{"compound": "As1 Sc4 Se3", "space_group": "I4/mmm, no. 139", "method": "PET-OMat-S (machine-learned potential)", "bulk modulus [GPa]": 80}
{"compound": "Hf1 S3 Se3 Ti1 Zr1", "space_group": "R3, no. 146", "method": "PET-OMat-S+D3(BJ) (machine-learned potential)", "bulk modulus [GPa]": 41}
{"compound": "Ag2 Al2 O3 S1", "space_group": "C2, no. 5", "method": "DFT (r2SCAN)", "bulk modulus [GPa]": 92}
{"compound": "TaMo6", "space_group": "R-3", "method": "PET-OMat-S (machine-learned potential)", "bulk modulus [GPa]": 242}
{"compound": "Co3 V1 Zr2", "space_group": "R-3m, no. 166", "method": "PET-OMat-S (machine-learned potential)", "bulk modulus [GPa]": 163}
{"compound": "O1 S1 Sb2 Se1", "space_group": "C2/m, no. 12", "method": "SevenNet-0+D3(BJ) (machine-learned potential)", "bulk modulus [GPa]": 32}
{"compound": "CuGe2As3", "space_group": "Cc", "method": "DFT-PBEsol", "bulk modulus [GPa]": 72}
{"compound": "Co2C", "space_group": "Pnnm", "method": "MACE-MPA-0 (machine-learned potential)", "bulk modulus [GPa]": 167}
{"compound": "Bi1 Cl1 O2 Sr1", "space_group": "P2_1/m, no. 11", "method": "DFT-PBEsol", "bulk modulus [GPa]": 41}
{"compound": "ordered AlP0.5As0.5", "space_group": "P-6m2, no. 187", "method": "DFT-PBEsol", "bulk modulus [GPa]": 100}
{"compound": "Al5 Li1 S4 Se4", "space_group": "P-42m, no. 111", "method": "PET-OMAD-S (machine-learned potential)", "bulk modulus [GPa]": 38}
{"compound": "CoSb2O6", "space_group": "P-31m", "method": "DFT-PBEsol", "remark": "not the ground state", "bulk modulus [GPa]": 145}
{"compound": "Zr2Ir2SiGe", "space_group": "Pmn21", "method": "hybrid DFT (HSE06)", "bulk modulus [GPa]": 213}
{"compound": "In6 S2 Se3 Te1", "space_group": "Cm, no. 8", "method": "PET-OMAD-S+D3(BJ) (machine-learned potential)", "bulk modulus [GPa]": 33}
{"compound": "ordered Cd0.8Zn0.2S0.8Te0.2", "space_group": "Imm2, no. 44", "method": "Stillinger-Weber (force field)", "bulk modulus [GPa]": 63}
{"compound": "Hf3 P1 Zn1", "space_group": "Cmcm, no. 63", "method": "PET-OMAD-S (machine-learned potential)", "bulk modulus [GPa]": 121}
{"compound": "Co4 Ni2 Pd1 Pt5", "space_group": "Imm2, no. 44", "method": "EAM (force field)", "bulk modulus [GPa]": 224}
{"compound": "Cu2 Mg4 Zn1", "space_group": "R-3m, no. 166", "method": "PET-OMAD-S (machine-learned potential)", "bulk modulus [GPa]": 55}
{"compound": "Ag1 Br4 Cs5", "space_group": "I4/mmm, no. 139", "method": "PET-OMat-S (machine-learned potential)", "bulk modulus [GPa]": 9}
{"compound": "Al3 Cu1 Ru2", "space_group": "P4/mmm, no. 123", "method": "DFT-PBEsol", "bulk modulus [GPa]": 181}
{"compound": "Au2 Pd5 Zn2", "space_group": "C2/m, no. 12", "method": "DFT-PBEsol", "bulk modulus [GPa]": 177}
{"compound": "Ca1 Zn5 Zr4", "space_group": "P4/mmm, no. 123", "method": "PET-OMAD-S (machine-learned potential)", "bulk modulus [GPa]": 88}
{"compound": "Be4 Fe1 Si1", "space_group": "F-43m, no. 216", "method": "PET-OMat-S (machine-learned potential)", "bulk modulus [GPa]": 167}
{"compound": "Al1 Li1 Se4 Sn1", "space_group": "Imma, no. 74", "method": "SevenNet-0 (machine-learned potential)", "bulk modulus [GPa]": 46}
{"compound": "ordered Mg0.25Hg0.25Zn0.5Te0.25Se0.75", "space_group": "P1, no. 1", "method": "PET-MAD-S 1.6+D3(BJ) (machine-learned potential)", "bulk modulus [GPa]": 52}
{"compound": "Mn6 Mo1 Si3 W2", "space_group": "C2/m, no. 12", "method": "hybrid DFT (HSE06)", "bulk modulus [GPa]": 295}
{"compound": "Mg2 Pb1 Se2 Te1", "space_group": "Cmc2_1, no. 36", "method": "SevenNet-0 (machine-learned potential)", "bulk modulus [GPa]": 36}
{"compound": "O4 Ti1 W1", "space_group": "I4_1md, no. 109", "method": "DFT-PBEsol", "bulk modulus [GPa]": 252}
{"compound": "Mg4CuIn", "space_group": "C2/c", "method": "MACE-MPA-0 (machine-learned potential)", "bulk modulus [GPa]": 39}
{"compound": "Mg3RuPd2In2Ge", "space_group": "Amm2", "method": "PET-OMat-S (machine-learned potential)", "bulk modulus [GPa]": 84}
{"compound": "Al6 Nb4 Rh1 Ru1", "space_group": "P-3m1, no. 164", "method": "hybrid DFT (HSE06)", "bulk modulus [GPa]": 180}
{"compound": "Al2 Pd5", "space_group": "C2/c, no. 15", "method": "DFT-PBEsol", "bulk modulus [GPa]": 174}